Calculations on a vacuum-separated ZrO$_{2}$ (001) slab containing 6 cation planes and constructed from the antipolar orthorhombic structure (space group Pbca) (indexed with a = 10.1 Å, b = 5.3 Å, c = 5.1 Å, no adsorbates, Al-doped in the first cation layer, 2 Al on Zr sites and 1 O vacancy per 53 Å² cell) with PBEsol on r²SCAN+rVV10 geometries (remark: the same calculation in r2SCAN+rVV10 missed its lab check; the doped film is only metastable with the dopants in the middle; includes a rearrangement of a face with the dopants in the middle) yield a segregation energy from the film's middle (negative if favorable) of -1.023 eV per Al.